Ag3(NO3)2(N3) in Cmc2_1, No. 36, (010) face, top layer 2 O, then Ag; r2SCAN meta-GGA; surface energy: 0.18 J m-2